Computed values

harmonic transition-state theory on RPBE//rev-vdW-DF2 predicts that the reaction Si2H6* → 2 SiH3* on Si-terminated CoSi2(111) precovered with 3.4 acac per nm² (1.49 nm² cell, acac: acetylacetonate) (remark: the layer has a lower arrangement that the search missed; the barrier may be too high, as the path starts above the reactants' lowest state; the surface itself rearranges; the layer rearranges into a higher form than its reference, and a lower one may exist; the barrier may be too low, as DFT didn't follow the whole path) has a log10 of the reactive sticking probability at 300 °C, assuming no blocking by the layer of -28.6.
r²SCAN+rVV10 gives the band of the C-H stretch of CH3 bonded to C (the lower in wavenumber of 2 such; one mode per cell) at the reacting site before the step Et* + H* → C2H6 (earlier: C2H6 dissociates at a bond to H) on Mo(110) (clean) (1.1 nm² cell) (remark: such values missed their lab check in r2SCAN+rVV10) a harmonic normal-mode frequency of 2357 cm^-1, an anharmonic frequency (Morse estimate) of 2226 cm^-1 and a ν̃_harm with H replaced by ²H of 1721 cm^-1.
rev-vdW-DF2 predicts that an ordered monolayer of the carboxylic acid C19H38O2 (R-COOH → RCOO* + ½ H2, R = octadecyl) on unmodified rhenium (0001) (5.08 molecules per nm², 1 per cell) has a number of gauche defects in the tails of 0 per cell, an average number of molecule–surface bonds of 2 per molecule and an average length of the bonds between the molecule's oxygen and surface rhenium of 2.14 angstrom.
LAK on r²SCAN geometries gives a Zn atom (bonded to 4 O; 3.90 Å from the defect) at an O vacancy (charge +2; the missing O was bonded to 2 In and 1 Zn; nearest metals In at 2.4 Å, Zn at 2.6 Å, In at 2.8 Å, In at 3.0 Å and In at 3.1 Å) in amorphous In-Zn-O with In:Zn = 2:1 (remark: such values missed their lab check; a learned potential made the glass; the sign means little, as η is near 1) a ⁶⁷Zn quadrupole coupling constant (C_Q) of 15.5 MHz.
HISS gives oxygen interstitial near the heterointerface of an amorphous SiO2 film on amorphous InGaZnO4 (1.8 Å into the amorphous InGaZnO4 from interface 1, bonded to 1 In + 1 Si + 1 Zn at charge +2, bonded to 1 In + 1 Si + 1 Zn at charge -2) (remark: one site in one model; the defect moves or rebonds away from this site; not converged with the cell's size; its depth differs with its charge; the same calculation in HSE06 missed its lab check) a (+2/+1) charge transition level above the a-InGaZnO4 VBM of 1.35 eV.
LAK on r²SCAN geometries gives a Ga atom (bonded to 4 O; 3.67 Å from the defect) at an O vacancy (charge +2; the missing O was bonded to 1 In and 2 Ga; nearest metals In at 2.1 Å, Ga at 2.2 Å, Ga at 2.4 Å, Ga at 3.0 Å and Ga at 3.7 Å) in amorphous In-Ga-O with In:Ga = 1:2 (remark: such values missed their lab check; a learned potential made the glass; includes a lasting rearrangement of the glass) a C_Q(⁷¹Ga) of -13.1 MHz.
PBE0-D3(BJ)/SMD//B3LYP-D4 predicts that Ge–Ge bond oxidation in GeH(OH)2-GeH3 (a germanium cluster model) by H2SO5 in aqueous solution (3 further explicit waters, etchant at 1 mol/L, its parts already together, multistep oxidation) (remark: this method missed its lab check) has a G(product complex) − G(separated reactants) at 25 °C of -370.6 kJ/mol.
r²SCAN+rVV10 gives the reaction O-H* + In(acac)3 → O-In(acac)2* + Hacac (first ligand exchange) on α-cristobalite SiO2(101) with a single-silanol density of 4.9 nm⁻² (1.63 nm² cell) a vacuum-referenced highest occupied level of the unreacted slab of -8.31 eV, a slab LUMO energy relative to vacuum before the reaction step of -1.60 eV, an outward dipole change Δμ per cell (TS − initial surface) of 0.95 e Å and a q_Hirshfeld(reacting H) at the TS of 0.09 e.
HSE06 on r²SCAN+rVV10 geometries gives the P21/c monoclinic phase of Hf0.5Zr0.5O2 with Ti dopants occupying 12.5% of cation sites (clamped to the polar phase's (001) plane at -2% biaxial strain, in its own lowest orientation, one quasi-random Hf14Zr14Ti4O64 cell) (remark: not checked against measurements) a calculated band gap (counting any defect levels) of 4.7 eV.
HSE06 ΔSCF on r²SCAN geometries predicts that an In atom (with a share of the trapped electrons; neighbours O at 2.07, 2.22, 2.27 and 2.46 Å; nearest metal In at 2.87 Å; 2.97 Å from the defect) at interstitial H (charge -1; as a hydroxyl; nearest metals Zn at 2.5 Å, In at 2.8 Å, In at 3.0 Å, In at 3.1 Å and Zn at 3.2 Å) in amorphous In-Ga-Zn oxide (In:Ga:Zn = 2:1:2) (remark: not checked against measurements; a learned potential made the glass; metals trap two of the electrons, and in HSE06 such forms are almost never as stable as charge +1; without the cell's charged background, about 0.2 eV higher per unit of positive charge) has a XPS chemical shift ΔEb of the In 3d level relative to its mean in the defect-free film of -0.43 eV.
B3LYP-D4/C-PCM gives the third intermediate in the aqueous cleavage of the Si-N bond of Si(NH2)2F-N(SiH3)2 (a cluster model of silicon nitride) by HO2⁻ (keeping its O-O bond) (3 further explicit waters, etchant at 1 mol/L, associative path; at this point: adduct) a Si–N distance to the leaving group of 1.842 angstrom.
r²SCAN-D4//ωB97X-D3(BJ) gives the gas-phase dissociative ionization e⁻ + CoCp(chd) → Co(chd)⁺ + Cp + 2 e⁻ (chd: 1,3-cyclohexadiene) (remark: not checked against measurements) a thermodynamic threshold energy at 0 K of 10.54 eV.
PBEsol ΔSCF on HSE06 geometries gives a Zr atom (bonded to 7 O at 1.98 to 2.39 Å; 2.9 Å from the defect's centre; 0.9 Å into the amorphous ZrO2 from the interface) at an O vacancy (charge +1; spin moment 1 μB; 2.8 Å into the amorphous ZrO2 from the interface) in a stack of amorphous ZrO2 on amorphous SiO2 (remark: atoms' shifts narrowly missed their lab check; one small model of the interface; the mean of any spin-split line; includes a wider rearrangement of the stack; atoms move off their sites) a ΔEB(Zr 3d) relative to the same atom in the defect-free system of -0.62 eV.
ωB97M-V/SMD//B3LYP-D4 gives the second intermediate in the aqueous cleavage of the Sn-O bond of Sn(OH)3-OSn(OH)3 (a cluster model of SnO2) by H2O2 (keeping its O-O bond) (3 further explicit waters, etchant at 1 mol/L, a path on which the metal first binds the new group; at this point: with the bond whole and a new group other than water on the metal) a Wiberg bond order (WBO) of the tin–oxygen bond to the leaving group of 0.39.
r²SCAN+rVV10 + transition-state theory with a kT/h prefactor gives a Ge dangling bond back-bonded to three Ge atoms near the GeO2/Ge(001) interface (0.9 Å into the Ge from interface 1, total charge 0, reaction: Ge-Cl + H2O → Ge-OH + HCl) (remark: one path at one site in one model; the products have a lower arrangement; not checked against measurements) a log10 of the ZPE-corrected reverse rate constant in s⁻¹ at 125 °C of 10.7 and a log10 of the ZPE-corrected reverse rate constant in s⁻¹ at 400 °C of 11.9.
HISS predicts that an arsenic-for-oxygen substitution (As_O) in monoclinic zirconia (P21/c) (on the O site with 3 Zr neighbours at a mean 2.09 Å, net spin 1 μB at charge +6 and 0 μB at charge +5, in a metastable form at charge +6) (remark: it has rearranged away from the named sites; one charge is never the lowest (negative U); an unsure charge correction; such values missed their lab check) has a vertical emission energy for radiative capture of an electron by the defect in charge state +6 of 4.22 eV.
harmonic transition-state theory on RPBE//rev-vdW-DF2 predicts that the reaction Ni(tmeda)Cl* → Ni(tmeda)* + Cl* on Ni(111) (tmeda: tetramethylethylenediamine) has a log10 of the forward rate constant in s⁻¹ at 200 °C of 12.2, a log10 of the forward rate constant in s⁻¹ at 300 °C of 12.2, a log10 of the forward rate constant in s⁻¹ at 400 °C of 12.3 and a log10 of the reverse reaction rate per site in s⁻¹ at unit coverages and 300 °C of 10.2.
optB88-vdW//rev-vdW-DF2 predicts that dissociation of adsorbed Ir(acac)(CO)2 into adsorbed Ir(acac)(CO) and CO on Ir(211) holding 5.5 H adatoms per nm² (1.82 nm² cell, acac: acetylacetonate) (remark: the same calculation in rev-vdW-DF2 missed its lab check on clean surfaces' barriers) has an apparent activation energy relative to the gas-phase reactant of -2.72 eV and a ΔETS relative to the clean surface (gas-phase reference for both) of 1.52 eV.
LAK on r²SCAN geometries gives a Zn atom (bonded to 5 O; to 4 O without the defect; 3.90 Å from the defect) at an O vacancy (charge +2; the missing O was bonded to 2 In and 2 Zn; nearest metals In at 2.4 Å, Zn at 2.5 Å, Zn at 2.7 Å, In at 2.8 Å and Zn at 2.9 Å) in amorphous In-Zn oxide (In:Zn = 1:2) (remark: such values missed their lab check; a learned potential made the glass; includes a lasting rearrangement of the glass; the sign means little, as η is near 1) a ⁶⁷Zn quadrupole coupling constant (C_Q) of -13.7 MHz.
optB88-vdW on rev-vdW-DF2 geometries predicts that an ordered monolayer of the phosphonic acid C4H11O3P (R-PO(OH)2 → RPO3H* + ½ H2, R = butyl) on unmodified copper (110) (3.19 molecules per nm², 2 per cell) (remark: not checked against measurements; noisy by about 0.05 eV) has a substrate work function before coating of 4.76 eV.
LAK predicts that substitutional Si_Ti in an a-HfO2/a-SiO2 stack between TiN(001) electrodes with an O excess of 1.7 nm⁻² (in the electrode's outer plane at interface 1 (with the amorphous HfO2), at a site bonded to 5 N + 1 O, 8.6×10¹³ per cm²) (remark: one site in one model) has a Bader charge on Si of 3.16 e.
ωB97M-V//ωB97X-D3(BJ) predicts that the product complex of the gas-phase silylation NbH3Cp2 + SiH4 → NbH3(SiH3)Cp + CpH (singlet) (remark: not checked against measurements) has an enthalpy minus the summed enthalpies of the isolated reactants, all at 298 K of 66.8 kJ/mol.
r2SCAN gives a free-standing 0.46 nm diameter [2-1-10] nanowire of Ni2Al3 (P-3m1) (5 atoms per repeat, as Al3Ni2) a broken-bond fraction of the ideal bulk-truncated structure (bulk bonds ≤ 2.91 Å) of 50 % and a fraction of atoms with CN < CN_bulk in the ideal bulk-truncated structure of 100 %.
rev-vdW-DF2 on r²SCAN+rVV10 geometries gives the reaction Ge-Se + H2O → Ge-OH + H-Se of one molecule with one Ge-Se bond in vitreous GeSe (at one 2.4 Å bond picked for a low product, with the attacked Ge bonded to 4 Se, and the leaving Se to 2 Ge at an angle of 94° to the bond) (remark: not checked against measurements; a learned potential made the glass) an energy of the pre-reaction complex relative to the gas-phase molecule and the bare glass of -0.17 eV.